{"formula": "N3O9Y", "sg": "P21/c", "xc": "r2SCAN+rVV10", "electron effective mass parallel to the layers [m_e]": 2.9, "electron effective mass mn* (density of states) [m_e]": 3.5, "effective density of states in the conduction band at 300 K [per cm³]": 1.7e+20, "energy separation to the next conduction band [eV]": 0.06, "hole effective mass [m_e]": 13, "in-plane hole mass [m_e]": 10}